Crystal & Symmetry & System & Theory & Remark & Result \\
\hline
amorphous In-Ga-Zn oxide (In:Ga:Zn = 4:1:1) & - & O atom (neighbours Zn at 1.95 Å (which has 4 O), Zn at 1.99 Å (4 O), In at 2.07 Å (5 O), In at 2.20 Å (6 O)), defect-free, quenched sample 6 & DFT (r2SCAN) & not checked against measurements; a learned potential made the glass & initial-state contribution to the O 1s binding energy shift from the average over O atoms in the defect-free film 0.19 eV \\
Co & P6$_3$/mmc & triangular Co_6 island on the (0001) face, one monolayer in height, in registry with no stacking fault, not reconstructed, 6×6 periodic cell, perimeter of type B steps (triangular microfacets) & DFT (PBEsol) & - & work function Φ 4.65 eV \\
TaC & Fm$\bar{3}$m & In diffusion via vacancies, replacing carbon, with a carbon-site vacancy as its partner & RPBE on r²SCAN geometries & not checked against measurements; activation energies built on it missed their lab check & migration barrier in all three dimensions 2.86 eV; highest saddle-point energy for solute jumps, relative to the most stable solute–vacancy pair 2.71 eV \\
non-crystalline In–Ga–Zn oxide with [In]:[Ga]:[Zn] = 1:3:2 & - & In atom (bonded to 5 O; to 6 O without the defect; 3.11 Å from the defect) at interstitial H (charge +1; as a hydroxyl; nearest metals Ga at 2.4 Å, Ga at 2.5 Å, Ga at 2.5 Å, Zn at 2.6 Å and In at 3.1 Å) & HSE06 on r²SCAN geometries & such values missed their lab check, which had only other elements; a learned potential made the glass & quadrupole coupling constant C_Q of ¹¹⁵In -381 MHz \\
Pd$_2$Si & P$\bar{6}$2m & In diffusion via vacancies, substitutional on the Pd site, paired with a Pd vacancy, chemical potentials limited by the elemental phases or spontaneous vacancy formation, competing compounds neglected & DFT (r2SCAN) & this method missed its lab check; diffusion in real samples may be far faster & E$_a$ for diffusion, equilibrium c$_v$, Pd-rich 2.58 eV; E$_a$ for diffusion, equilibrium c$_v$, Si-rich 1.54 eV \\
2-atom Ti nanocluster on the hydroxylated α-Al$_2$O$_3$(0001) surface carrying 15.3 bridging OH per nm² & - & lowest-energy motif found, surface reactions not excluded & r²SCAN+rVV10 & this method missed its lab check; includes the adatoms' reaction with the surface's H; it reacts with the surface, and a lower structure may well be missing & binding energy per atom relative to isolated adatoms (positive = bound) -1.44 eV \\
Ru diffusion along the coincidence interface of Mo(110) with Ti-terminated TiN(111) & - & matched at 14:13 surface cells, rotated by 0.8°, TiN strained by 0.2% and -2.7% & RPBE & the same calculation in r2SCAN missed its lab check; an idealized interface; may depend on the cell's width & E$_m$^[$\bar{1}$11] (Ru interstitial/interstitialcy) 1.31 eV; E$_m$^[1$\bar{1}$2] (Ru interstitial/interstitialcy) 1.31 eV \\
gas-phase dissociative ionization e⁻ + Ti(NHtBu)(OMe)3 → Ti(OMe)3⁺ + NHtBu + 2 e⁻ & - & - & B2GP-PLYP-D3(BJ)//ωB97X-D3(BJ) & not checked against measurements & thermochemical reaction threshold ΔE(0 K) 9.85 eV \\
RhSi & Pnma & Re dopant on a Si site (ReSi) & RPBE on r²SCAN geometries & not checked against measurements & dissolution energy of Re with elemental bulk Re and Si as reference states 4.00 eV \\
the reaction SiH4* → SiH3* + H* on Ni/Si-terminated NiSi(111) precovered with 1.9 (Cp) per nm² & - & 1.54 nm² cell & rev-vdW-DF2 & this method missed its lab check on clean surfaces' barriers; the surface itself rearranges; any barrier to entering the layer is left out & apparent activation energy relative to the gas-phase reactant -0.24 eV \\
gaseous ZrCl2Br & - & name: bromodichlorozirconium & G0W0@ωB97X-D3(BJ)//ωB97X-D3(BJ) & not checked against measurements & IE of occupied level 7, numbered from the top with degenerate levels merged 13.2 eV; IE of occupied level 8, numbered from the top with degenerate levels merged 13.6 eV; IE of occupied level 9, numbered from the top with degenerate levels merged 23.8 eV; IE of occupied level 10, numbered from the top with degenerate levels merged 24.7 eV; IE of occupied level 11, numbered from the top with degenerate levels merged 38.0 eV; IE of occupied level 12, numbered from the top with degenerate levels merged 38.7 eV \\
tetragonal GeO$_2$ & - & W dopant on a Ge site (WGe), charge +1, spin 1/2, about D2h symmetry, nucleus: O with 1 W at 1.92 Å and 2 Ge at 1.92 Å, 1.92 Å from the atom with the most spin, mean of 2 alike & r²SCAN on HSE06 geometries & in a test radical the isotropic part was over 25% off the all-electron value & ¹⁷O isotropic hyperfine coupling constant 1.68 MHz; ¹⁷O anisotropic HFCC A$_{aniso}$ (A∥ = A$_{iso}$ + 2A_aniso) 1.14 MHz \\
a-In-Ga-O (cation ratio In:Ga = 1:2) & - & Ga atom (bonded to 4 O; 3.74 Å from the defect) at interstitial H (charge -1; as a hydroxyl; nearest metals Ga at 2.4 Å, In at 2.8 Å, Ga at 2.9 Å, Ga at 3.1 Å and Ga at 3.4 Å) & LAK on r²SCAN geometries & such values missed their lab check; a learned potential made the glass; metals trap two of the electrons, and in HSE06 such forms are almost never as stable as charge +1 & ⁷¹Ga quadrupole coupling constant (C_Q) -11.3 MHz \\
GaMe3 adsorbed on Ge(100)-(2×1), with one SH and one H on each dimer, and every SH on the same side of the row & - & associative (non-dissociative) adsorption at 0.78 nm⁻² & RPBE-D3//r²SCAN+rVV10 & not checked against measurements; at best metastable, as a reacted form is lower in r2SCAN+rVV10 & E$_{ads}$ (negative for stable adsorption) -0.54 eV \\
HfSiO$_4$ (amorphous) & - & reaction Si-O + CH3OH → Si-OCH3 + H-O of one molecule with one Si-O bond, single site picked for low TS energy, d(Si–O) = 1.62 Å, attacked Si coordination 4 O, leaving O coordination 1 Si + 2 Hf, angles to the bond at that O = 93°, 171° & r²SCAN+rVV10 & a learned potential made the glass; other bonds change too; the attacked bond doesn't fully break & zero-point contribution to the energy of reaction (referenced to the isolated molecule and pristine glass) 0.08 eV \\
gaseous ZrCl3(OAc) & - & name: (acetato)trichlorozirconium & G0W0@ωB97X-D3(BJ)//ωB97X-D3(BJ) & not checked against measurements & IE of occupied level 19, numbered from the top with degenerate levels merged 31.4 eV; IE of occupied level 20, numbered from the top with degenerate levels merged 34.4 eV; IE of occupied level 21, numbered from the top with degenerate levels merged 38.9 eV \\
otherwise H-covered Si(110) & - & reaction GeH4(g) → GeH3* + H* (dissociative adsorption) at two top atoms that face each other across a trough (bare Si and bare Si), 1.25 nm² cell & r²SCAN+rVV10 & - & Ge-Si bond length of the newly formed bond in the product 2.39 Å; H-Si bond length of the newly formed bond in the product 1.49 Å \\
OH-terminated anatase TiO$_2$(001) (4.7 terminal OH nm⁻²) & - & surface O atom (bonded to 2 Ti, and to Ti of the adsorbate; 1.0 Å below the adsorbate-free surface's top heavy atom) beside the adsorbed product of the step O-Ti(OMe)3* + H2O → O-Ti(OH)(OMe)2* + MeOH (earlier: Ti(OMe)4 monomer binds at O-H and loses OMe as MeOH), θ = 0.78 nm⁻² & PBEsol ΔSCF on r²SCAN+rVV10 geometries & its lab check passed, but had no case like this; the real surface's full reconstruction is left out; the product may have lower forms & binding energy E$_b$ of the oxygen 1s level with respect to the vacuum level of the surface without adsorbates (calibrated to one measured line) 535.35 eV; E$_B$(O 1s) − E$_B$(substrate O 1s) -0.34 eV \\
amorphous In-Ga oxide (In:Ga = 2:1) & - & Ga atom (bonded to 4 O; 3.74 Å from the defect) at an O vacancy (charge +2; the missing O was bonded to 3 In; nearest metals In at 1.8 Å, In at 2.1 Å, In at 2.5 Å, In at 3.3 Å and Ga at 3.3 Å) & HSE06 on r²SCAN geometries & such values missed their lab check; a learned potential made the glass; includes a lasting rearrangement of the glass & ⁷¹Ga quadrupole coupling constant (C_Q) -7.9 MHz \\
non-crystalline In–Ga–Zn oxide with [In]:[Ga]:[Zn] = 1:3:6 & - & O atom (bonded to 1 Ga and 3 Zn; 3.85 Å from the defect) at an O vacancy (charge +2; the missing O was bonded to 1 Ga and 2 Zn; nearest metals Zn at 2.3 Å, Zn at 2.4 Å, Zn at 2.9 Å, Ga at 3.0 Å and Ga at 3.1 Å) & HSE06 on r²SCAN geometries & such values missed their lab check; a learned potential made the glass; includes a lasting rearrangement of the glass & ¹⁷O C_Q -2.88 MHz \\
BiSbTe$_3$ & P2/m & Si in an interstitial position ($\mathrm{Si_{i}}$), atomically ordered alloy & DD-RSH-CAM + a hydrogenic model with r²SCAN's band mass & an unsure finite-size correction; a lower state may be missing; spin-orbit coupling matters here, and is left out; not converged with the cell's size; this method missed its lab check & E(+2/+1) - E$_{VBM}$ 0.47 eV; E$_{CBM}$ - E(+2/+1) 0.00 eV; E(+1/0) - E$_{VBM}$ 0.47 eV; E$_{CBM}$ - E(+1/0) 0.00 eV \\
adsorbate-free RuO$_2$(110) & - & ordered monolayer of the amine C18H39N (R-NH2 → RNH2*, R = octadecyl), 3.4 molecules per square nanometre, with 2 in the computational cell & r²SCAN+rVV10 on rev-vdW-DF2 geometries & this kind of calculation missed its lab check; r2SCAN+rVV10's magnetism here may be an artefact; such changes were mostly too negative; without spin, though the layer may be magnetic & overlayer-induced change in work function ΔW -1.87 eV \\
bare Cu(111) & - & N atom (bonded to 2 C and Sb) of intact adsorbed Sb(NMe2)3, coverage 1.14 per nm² & r²SCAN ΔSCF on r²SCAN+rVV10 geometries & its lab check passed, but had no case like this & N 1s BE (vs. E$_F$, one-point calibration to experiment) 397.54 eV \\
CNH* → CN* + H* step on Al-terminated D0₂₃-ZrAl$_3$(110) & - & - & RPBE//rev-vdW-DF2 & - & E$_{TS}$ − E$_{IS}$, with the adsorbed reactant as initial state 0.87 eV \\
C on Si's site near the interface of nitrided SiO2 on the polar faces of 4H-SiC & - & 1.1 Å into the 4H-SiC from interface 2, the C face, (000-1), of 4H-SiC against nitrided SiO2, at a site bonded to 2 C + 2 N & TASK & one site in one model; one charge is only metastable; the same calculation in HSE06 missed its lab check & -2/-3 CTL referenced to the 4H-SiC VBM 3.58 eV \\
reaction SiH3N(CH3)2* → N(CH3)2* + SiH3* on Si-terminated CoSi2(111) precovered with 3.4 acac per nm² & - & 1.49 nm² cell, acac: acetylacetonate & rev-vdW-DF2 & this method missed its lab check on clean surfaces' barriers; the surface itself rearranges; the layer rearranges into a lower form than its reference; an adsorbed state may be short-lived; it may split as it lands; the layer has a lower arrangement that the search missed; counts from the reactant's rearranged layer; the top may be too high, as its layer is in a higher form than the reactant's & E$_{TS}$ − E$_{IS}$, with the adsorbed reactant as initial state 1.61 eV \\
[VO(C$_5$H$_7$O$_2$)(H$_2$O)$_3$]⁺ cation in water & - & distorted octahedral, doublet, ligand bound by 2 carbonyl O; ligand, in any protonation state: acetylacetonate & B3LYP-D4/C-PCM with no outer waters & - & harmonic frequency of the highest-energy normal mode 3832 cm^-1 \\
GaN & - & As–As complex (AsN–AsN), charge +1, spin 1/2, about Cs symmetry, nucleus: Ga with 2 N at 1.87 Å and 2 As at 2.29 Å, 2.29 Å from the atom with the most spin & r²SCAN on HSE06 geometries & - & ⁶⁹Ga quadrupole coupling constant -38.4 MHz; Voronoi atomic spin population ρ 0.057 electrons \\
surface reaction NH$_3$_ads → NH$_2$_ads + H_ads on Mo(321) with 7.2 × 10¹⁴ cm⁻² of preadsorbed Br & - & supercell area of 1.11 nm² & optB88-vdW//rev-vdW-DF2 & the same calculation in rev-vdW-DF2 missed its lab check on clean surfaces' barriers & E$_{TS}$ − E$_{IS}$, with the adsorbed reactant as initial state 0.97 eV; reverse activation barrier from the separately adsorbed products 1.81 eV; transition-state destabilization relative to the clean surface, both energies referenced to the gas (positive = less stable) 0.38 eV \\
OH-terminated α-cristobalite SiO$_2$(101) with 4.9 single Si-OH groups per nm² & - & band of the O-H stretch of hydrogen-bonded OH bonded to Si (one mode per cell) at the reacting site after the step O-SiMe3* + HfCl4 → O-HfCl3* + SiMe3Cl (earlier: SiMe3(NMe2) binds at O-H and loses NMe2 as HNMe2), 1.6 nm² surface cell & DFT (PBEsol) & such values missed their lab check in r2SCAN+rVV10; the product may have lower forms & harmonic frequency ω 3442 cm^-1 \\
IrSi & Pnma & Ge diffusion via vacancies, substitutional on the Si site, paired with a Si vacancy, b < a < c setting & PBEsol on r²SCAN geometries & not checked against measurements & vacancy–solute binding energy, positive for attraction 0.09 eV \\
atomic O adlayer on Al/Ru-terminated RuAl(110) & - & supercell area of 1.01 nm² & r²SCAN+rVV10//rev-vdW-DF2 & not checked against measurements; the surface itself rearranges; at best metastable in rev-vdW-DF2; lies above a mixture of thinner and denser layers in rev-vdW-DF2; may be far too high, as forms that rebuild the surface were set aside; the slab's lower magnetic state isn't used & mean formation energy per adsorbate at 12.8 per nm², against O$_2$(g) -3.15 eV \\